{"formula": "diamond cubic Si", "sg": "Fd-3m", "case": "interstitial Ir, charge 0, spin 1/2, about Cs symmetry, nucleus: Si with 4 Si at 2.35 to 2.36 Å, 8.12 Å from the atom with the most spin, mean of 2 alike", "xc": "HSE06", "net spin on the atom (in its Voronoi cell) [electrons]": 0.011, "net s spin on the atom (in its PAW sphere) [electrons]": 0.001, "net p spin on the atom (in its PAW sphere) [electrons]": 0.004}